Calculated properties

[r2SCAN] YFe2H6 in F-43m: largest atomic moment = 2.77 μB, magnetisation = 0.00 T, lead of parallel spins over the best other order = -7 meV per magnetic atom
[r²SCAN+U] MnVF6 in P-1: largest atomic moment = 4.18 μB, magnetisation = 0.66 T, lead of parallel spins over the best other order = 1 meV per magnetic atom
[r²SCAN+U] BaSrMn2O6 in P63/mmc: largest atomic moment = 2.55 μB, lead of parallel spins over the best other order = -63.5 meV per magnetic atom
[r2SCAN] UPa2Th in I4/mmm: largest atomic moment = 2.23 μB, magnetisation = 0.00 T, size of the spin polarisation at Fermi level = 0.0 %, lead of parallel spins over the best other order = -25 meV per magnetic atom
[r²SCAN+U+rVV10] brannerite-type MnV2O6 in C2/m (remark: the magnetic order is undecided): largest atomic moment = 4.07 μB, magnetisation = 0.59 T, lead of parallel spins over the best other order = 0.0 meV per magnetic atom
[r²SCAN+U] Mn2K3Cl7 in I4/mmm: largest atomic moment = 4.43 μB, magnetisation = 0.00 T, lead of parallel spins over the best other order = -37 meV per magnetic atom
[PBE] Mn8Rb2Se9 in C2/m: largest atomic moment = 3.72 μB, magnetisation = 0.00 T, lead of parallel spins over the best other order = -543 meV per magnetic atom
[r2SCAN] RhEuSb in Pnma: largest atomic moment = 6.72 μB, magnetisation = 0.00 T, size of the spin polarisation at Fermi level = 0.0 %, lead of parallel spins over the best other order = -3 meV per magnetic atom
[r²SCAN+U] CrNiPr2Sr2O8 in Amm2 (remark: 4f moments left out): largest atomic moment = 1.68 μB, magnetisation = 0.26 T, lead of parallel spins over the best other order = 2 meV per magnetic atom
[r²SCAN+U] UCoBa2O6 in Fm-3m (remark: the magnetic order is undecided): largest atomic moment = 2.61 μB, magnetisation = 0.00 T, lead of parallel spins over the best other order = 0.0 meV per magnetic atom
[r2SCAN] NaGdRhH6 in F-43m (remark: the magnetic order is undecided): largest atomic moment = 6.92 μB, magnetisation = 0.00 T, size of the spin polarisation at Fermi level = 0.0 %, lead of parallel spins over the best other order = -2 meV per magnetic atom
[r2SCAN] Lu4Ge2O in I4/mmm (remark: the magnetic order is undecided): largest atomic moment = 0.15 μB, magnetisation = 0.11 T, size of the spin polarisation at Fermi level = 8 %, lead of parallel spins over the best other order = 27.8 meV per magnetic atom
[r²SCAN+rVV10] NaFeVO4 in I-4: largest atomic moment = 3.17 μB, magnetisation = 0.00 T, lead of parallel spins over the best other order = -24.5 meV per magnetic atom
[r2SCAN] CrMnTe2I in Pnma: largest atomic moment = 4.47 μB, magnetisation = 0.65 T, lead of parallel spins over the best other order = 32 meV per magnetic atom
[r2SCAN] CsMn3CoP3 in Pmm2 (remark: the magnetic order is undecided): largest atomic moment = 3.58 μB, magnetisation = 0.00 T, size of the spin polarisation at Fermi level = 0.0 %
[r2SCAN] NiCu6S7 in P3m1: largest atomic moment = 0.83 μB, lead of parallel spins over the best other order = -17 meV per magnetic atom
[PBE] Mn2LaCaGe2 in P4mm: largest atomic moment = 3.22 μB, magnetisation = 0.00 T, size of the spin polarisation at Fermi level = 0.0 %, lead of parallel spins over the best other order = -164 meV per magnetic atom
[r²SCAN+U] Fe2Li5Si2O9 in P-1: largest atomic moment = 3.64 μB, magnetisation = 0.00 T, lead of parallel spins over the best other order = -49 meV per magnetic atom
[r²SCAN+U] KFe2F6 in Imma: largest atomic moment = 4.06 μB, magnetisation = 0.00 T, lead of parallel spins over the best other order = -40 meV per magnetic atom
[r2SCAN] iron(III) sulfide (Fe2S3) in Cmc2_1: largest atomic moment = 3.33 μB, magnetisation = 0.00 T, lead of parallel spins over the best other order = -568 meV per magnetic atom
[r2SCAN] AgNaF3 in Cc: largest atomic moment = 0.51 μB, magnetisation = 0.00 T, lead of parallel spins over the best other order = -44 meV per magnetic atom
[r²SCAN+U] Ba2FeZrO6 in Fm-3m: largest atomic moment = 3.64 μB, magnetisation = 0.00 T, size of the spin polarisation at Fermi level = 0.0 %, lead of parallel spins over the best other order = -9.5 meV per magnetic atom
[r2SCAN] Mn3B10 in C2/m: largest atomic moment = 0.79 μB, magnetisation = 0.00 T, size of the spin polarisation at Fermi level = 0.0 %, lead of parallel spins over the best other order = -13 meV per magnetic atom
[PBE] LiFeAs in Pnma: largest atomic moment = 1.93 μB, magnetisation = 0.00 T, size of the spin polarisation at Fermi level = 0.0 %, lead of parallel spins over the best other order = -73 meV per magnetic atom
[r²SCAN+U] PdFeRa2O6 in R3m (remark: the magnetic order is undecided): largest atomic moment = 3.77 μB, magnetisation = 0.33 T, lead of parallel spins over the best other order = 1 meV per magnetic atom
[r2SCAN] AlAuTi in P6_3/mmc: largest atomic moment = 0.81 μB, magnetisation = 0.00 T, size of the spin polarisation at Fermi level = 0.0 %, lead of parallel spins over the best other order = -13 meV per magnetic atom
[r2SCAN] ScMnTlSe3 in R3m: largest atomic moment = 4.22 μB, magnetisation = 0.00 T, lead of parallel spins over the best other order = -101 meV per magnetic atom
[PBE] Re2Tm5O12 in C2/m (remark: 4f moments left out): largest atomic moment = 0.18 μB, magnetisation = 0.00 T, lead of parallel spins over the best other order = -9 meV per magnetic atom
[PBE] CuRb2F6 in I4/mmm: largest atomic moment = 0.45 μB, magnetisation = 0.07 T, lead of parallel spins over the best other order = 1 meV per magnetic atom
[r²SCAN+U] VCoLa2O6 in P-1: largest atomic moment = 2.59 μB, magnetisation = 0.10 T, lead of parallel spins over the best other order = -1 meV per magnetic atom
[r2SCAN] Ru3CoBi3O13 in Cm: largest atomic moment = 1.20 μB, magnetisation = 0.09 T, size of the spin polarisation at Fermi level = 13 %, lead of parallel spins over the best other order = -108 meV per magnetic atom
[r2SCAN] GaEu3O6 in Cmc2_1: largest atomic moment = 5.96 μB, magnetisation = 1.49 T, lead of parallel spins over the best other order = 4 meV per magnetic atom